Simulation summary

We ran MS1 on a neutral O interstitial in Cu2Cr3SbSe8 [R-3m] (28-atom cell, from the pure elements) (remark: doubtful: it includes the strain energy of another functional's geometry) and found that its ΔEf is -0.1 eV.

When the (010) surface of Ge3Si [Pmc21] (6.9 Å film, hydrogen-capped) is calculated with PBEsol, the calculated band gap is 0.9 eV.